Task: estimate the rVV10 result for a 2D slab of TlNbOBr4 in C2 (layer count 2).
Answer: mean electron mass 0.59 m_e

Q: What does vdW-DF2 give for Mg4SnTe4Se in Cm?
A: The mean electron mass is 0.92 m_e.

Task: estimate the HISS result for Rb2AgRhCl6 in P-3m1.
Answer: mean electron mass 1.30 m_e

Task: estimate the r2SCAN meta-GGA result for TiSiO4 in P-42_1m.
Answer: mean electron mass 2.28 m_e

Q: What does MS0 give for CdHgMgO3 in Cc?
A: The mean electron mass is 0.16 m_e.

Q: What does v2-sregTM give for a 2D slab of YSiTe3 in P-31m (layer count 2)?
A: The mean electron mass is 0.37 m_e.

Task: estimate the r2SCAN meta-GGA result for Ba2PN3 in Cmcm (remark: doubtful).
Answer: mean electron mass 0.56 m_e

Task: estimate the DFT (PBEsol) result for Sr3SSe2 in Immm (remark: doubtful).
Answer: mean electron mass 0.38 m_e

Task: estimate the r²SCAN+D3(BJ) result for a 2D slab of SnTeS4 in C2/m (layer count 3) (remark: doubtful).
Answer: mean electron mass 0.41 m_e

Q: What does SCAN+rVV10 give for CaMg2S3 in Immm?
A: The mean electron mass is 0.45 m_e.

Q: What does r²SCAN+D3(BJ) give for a 2D slab of In2S3 in Cm (layer count 3) (remark: doubtful)?
A: The mean electron mass is 0.43 m_e.

Q: What does r2SCAN meta-GGA give for ordered Al2Te1.5S0.5Se in Cm?
A: The mean electron mass is 0.41 m_e.